DFT results

crystal, space group, system, theory, remark, result
Co₂IrSc₄, "R3̄m, no. 166", -, r²SCAN, -, density of states within about 0.2 eV of the Fermi level 0.633 states/eV per atom
BaP₂Pt₂Y (112̄0), "P3̄m1, no. 164", 8.2 Å film, r²SCAN, doubtful, density of states within about 0.2 eV of the Fermi level 0.667 states/eV per atom
triiron boride (Fe₃B), "Pnma, no. 62", "(0 1 0) surface, 9.8 Å film", HSE12s, -, density of states within about 0.2 eV of the Fermi level 0.214 states/eV per atom; spin polarisation near the Fermi level 18.09 %; largest spin moment on one atom 3.165 μB
Y6C2PS3, C2/m, "(010) surface, 5.6 Å film", HSE06, -, density of states within about 0.2 eV of the Fermi level 0.190 states/eV per atom
TaMn2S6, C2/m, "sheet, 1 layer", HSE06, -, density of states within about 0.2 eV of the Fermi level 0.206 states/eV per atom; spin polarisation near the Fermi level 69.66 %; largest spin moment on one atom 3.518 μB
Ag₅SSe₂, "Imm2, no. 44", -, LDA, -, density of states within about 0.2 eV of the Fermi level 0.494 states/eV per atom
IrRh₃ (1 1 1), "Pm3̄m, no. 221", 10.9 Å film, mBEEF, -, density of states within about 0.2 eV of the Fermi level 1.402 states/eV per atom
H₅NiSr₂ (1 0 0), "I4mm, no. 107", 7.8 Å film, HSE06, -, density of states within about 0.2 eV of the Fermi level 0.256 states/eV per atom
Nb₅Sn (1 0 0), "Cmmm, no. 65", 4.6 Å film, r²SCAN+SOC, -, density of states within about 0.2 eV of the Fermi level 0.799 states/eV per atom
Rh2Pt5, C2/m, "(001) surface, 18.2 Å film", r²SCAN, -, density of states within about 0.2 eV of the Fermi level 1.790 states/eV per atom
NiRh₈ (1 1 0), "I4/mmm, no. 139", 22.5 Å film, HSE03, -, density of states within about 0.2 eV of the Fermi level 1.222 states/eV per atom
BaIrSnGe, P4/nmm, "(100) surface, 10.5 Å film", MS-B86bl, -, density of states within about 0.2 eV of the Fermi level 0.460 states/eV per atom
AuIrSr₄, "P4/mmm, no. 123", -, HSE06, -, density of states within about 0.2 eV of the Fermi level 0.218 states/eV per atom
Ga₃NiSn₂Y₃ (101̄0), "P6̄2m, no. 189", 6.2 Å film, r²SCAN, -, density of states within about 0.2 eV of the Fermi level 0.516 states/eV per atom
Ir₄NiW₅ (1 1 0), "P4/mmm, no. 123", 7.7 Å film, r²SCAN+rVV10, -, density of states within about 0.2 eV of the Fermi level 0.783 states/eV per atom
La₄Mg₅Y, "P4/mmm, no. 123", -, HSE06, -, density of states within about 0.2 eV of the Fermi level 0.928 states/eV per atom
Pt2Ag5, -, "(100) film, about 9 Å thick ({310} on the underlying cubic axes), with Hg for the outermost Ag", LDA, doubtful, density of states within about 0.2 eV of the Fermi level 0.448 states/eV per atom
MnPt₂Sc, "I4/mmm, no. 139", -, HSE06, -, density of states within about 0.2 eV of the Fermi level 0.234 states/eV per atom; spin polarisation near the Fermi level -4.92 %; largest spin moment on one atom 4.430 μB
LaGa2Si2, P-3m1, "(10-11) surface, 13.0 Å film", mBEEF, -, density of states within about 0.2 eV of the Fermi level 0.321 states/eV per atom
RhSc₃ (1 1 0), "Pnma, no. 62", 7.8 Å film, PBEsol, -, density of states within about 0.2 eV of the Fermi level 1.433 states/eV per atom
Ca2AlSi, -, "(010) film, about 11 Å thick (on the ordered crystal's own axes), with Li for the outermost Ca", LDA, -, density of states within about 0.2 eV of the Fermi level 0.532 states/eV per atom
Rh₅Sn, "Cmmm, no. 65", -, r²SCAN+SOC, -, density of states within about 0.2 eV of the Fermi level 1.137 states/eV per atom
oP10-iron tetraboride (0 1 0), -, 10.5 Å film, r²SCAN, -, density of states within about 0.2 eV of the Fermi level 0.269 states/eV per atom
In₄PdSr (1 0 0), "P2₁/m, no. 11", 4.4 Å film, PBEsol, -, density of states within about 0.2 eV of the Fermi level 0.665 states/eV per atom
RuSbZr, "F4̄3m, no. 216", -, r²SCAN+SOC, -, density of states within about 0.2 eV of the Fermi level 1.300 states/eV per atom; mean Fermi velocity 2.869 10⁵ m/s
Al₂Ba₂Zn (0 1 0), "Immm, no. 71", 13.7 Å film, vdW-DF, -, density of states within about 0.2 eV of the Fermi level 0.759 states/eV per atom
Ir₃Ni (1 0 0), "I4/mmm, no. 139", 3.7 Å film, LDA, -, density of states within about 0.2 eV of the Fermi level 1.971 states/eV per atom
Hf2Ti2Se5Te3, Pm, "sheet, 1 layer", HSE06+D3(BJ), -, density of states within about 0.2 eV of the Fermi level 0.175 states/eV per atom
MoTaW₂ (0 1 0), "Imm2, no. 44", 9.0 Å film, optB86b-vdW, doubtful, density of states within about 0.2 eV of the Fermi level 0.666 states/eV per atom
C₂GeNb₄Sb (112̄0), "P6̄m2, no. 187", 8.2 Å film, BEEF-vdW, -, density of states within about 0.2 eV of the Fermi level 0.706 states/eV per atom
AgMnSnTe₃, -, "slab cut parallel to the (001) plane, about 9 Å thick (on the ordered crystal's own axes)", HSE06, -, density of states within about 0.2 eV of the Fermi level 0.173 states/eV per atom; spin polarisation near the Fermi level 97.44 %; largest spin moment on one atom 4.368 μB
Au₄HfSc, "P4/mmm, no. 123", -, mBEEF, -, density of states within about 0.2 eV of the Fermi level 0.225 states/eV per atom